Simulation summary

At the r2SCAN meta-GGA level, an In atom (bonded to 4 O and 1 H; to 5 O without the defect; 2.23 Å from the defect) at an O vacancy holding one H (charge -1; as H on metal; the missing O was bonded to 2 In and 1 Ga; nearest metals Ga at 1.8 Å, In at 2.2 Å, Zn at 2.7 Å, Ga at 3.0 Å and In at 3.2 Å) in amorphous InGaZnO4 of low density (4.75 g/cm³) (remark: such values missed their lab check, which had only other elements; a learned potential made the glass; it may ionize in a larger cell; metals trap two of the electrons, and in HSE06 such forms are almost never as stable as charge +1) shows a ¹¹⁵In C_Q of 248 MHz and a quadrupolar asymmetry of 0.88.
According to HSE06 on r²SCAN geometries, an In atom (bonded to 6 O; 3.39 Å from the defect) at an O vacancy (charge 0; the missing O was bonded to 1 In and 2 Ga; nearest metals Ga at 1.6 Å, In at 1.7 Å, Ga at 2.4 Å, Zn at 2.6 Å and In at 3.4 Å) in amorphous oxide with a metal composition of In:Ga:Zn = 3:1:1 (remark: such values missed their lab check, which had only other elements; a learned potential made the glass) has a ¹¹⁵In C_Q of 177 MHz.
According to HSE06 on r²SCAN geometries, an In atom (bonded to 6 O; 3.05 Å from the defect) at interstitial H (charge +1; as a hydroxyl; nearest metals Ga at 2.3 Å, In at 2.6 Å, In at 2.8 Å, In at 3.0 Å and In at 3.0 Å) in amorphous ternary oxide containing indium and gallium in a mole ratio of 3 to 1 (remark: such values missed their lab check, which had only other elements; a learned potential made the glass) has a ¹¹⁵In C_Q of -399 MHz.
According to HSE06 on r²SCAN geometries, an In atom (bonded to 6 O; 3.55 Å from the defect) at an O vacancy holding one H (charge -1; as H on metal; the missing O was bonded to 2 In, 1 Ga and 1 Zn; nearest metals Zn at 1.9 Å, Ga at 2.0 Å, In at 2.1 Å, In at 2.4 Å and Ga at 3.4 Å) in amorphous oxide with a metal composition of In:Ga:Zn = 3:1:2 (remark: such values missed their lab check, which had only other elements; a learned potential made the glass; it may ionize in a larger cell; metals trap two of the electrons, and in HSE06 such forms are almost never as stable as charge +1) has a ¹¹⁵In C_Q of 207 MHz.